Within SG4, Ag substituting for Ni (next to 2 In, 8 Ni and 2 Ta) in TaNi6In in P4/mmm, No. 123 (1 in 24) is found to have a density of states within about 0.4 eV of the Fermi energy of 0.437 states/eV per atom.
Within HSEsol, Te substituting for Se in Sc5SeS4 in R-3m, No. 166 (1 in 4) is found to have a density of states within about 0.4 eV of the Fermi energy of 0.428 states/eV per atom.
Co substituting for Al in B2 IrAl (1 in 16) was studied in HSE06 (remark: doubtful: it includes the strain energy of another functional's geometry), where its substitution energy E_sub equals 0.91 eV.
Within r2SCAN+SOC, neutral antisite Mo on the vanadium sublattice in V3Mo4 in R-3, No. 148 (28-atom cell, Mo-rich) is found to have a formation energy of -0.23 eV.
Neutral antisite Ti on the Pt sublattice in Ti2Pt2InSb in I-42d, No. 122 (24-atom cell) was studied in HLE16, where its net spin magnetization integrated over the cell equals 6 Bohr magnetons and its largest single-site spin moment (m_max) equals 2.095 Bohr magnetons.
Pb substituting for Sn in SnHgS2 in P-3m1, No. 164 (1 in 9) was studied in PBEsol, where its theoretical widest band gap in the vicinity of the Fermi level equals 0.234 eV and its theoretical E_gap (HOMO-LUMO) equals 0.000 eV.
Zn substituting for Hg (site 1 of 3) in Cd2Hg5Te7 in I-4m2, No. 119 (1 in 10) was studied in GAM (remark: doubtful: it includes the strain energy of another functional's geometry), where its substitution energy E_sub equals -0.49 eV.
Within r2SCAN, Zn substituting for Ni (next to 4 Co and 8 Ni) in CoNi6Cu in P4/mmm, No. 123 (1 in 24) is found to have a density of states within about 0.4 eV of the Fermi energy of 0.984 states/eV per atom, a DOS spin polarization near EF of -69.03 %, a net spin magnetization integrated over the cell of 22.43 Bohr magnetons and a largest single-site spin moment (m_max) of 2.074 Bohr magnetons.
a TiCuAl(11-20) slab in P-6m2, No. 187 (6.3 Å film) was studied in HSEsol, where its E_vac − EF equals 4.48 eV.
Y2ScGa6 in P6/mmm, No. 191 was studied in HISS, where its density of states within about 0.2 eV of the Fermi energy equals 0.352 states/eV per atom.
Within r2SCAN+rVV10, a Rb3Mn2Br7(001) slab in I4/mmm, No. 139 (13.6 Å film) (remark: not the ground state) is found to have a surface energy σ of 0.15 J m⁻².
Ag2PbSnCl6 in R3, No. 146 was studied in PBE0, where its theoretical widest band gap in the vicinity of the Fermi level equals 4.827 eV and its theoretical E_gap (HOMO-LUMO) equals 4.827 eV.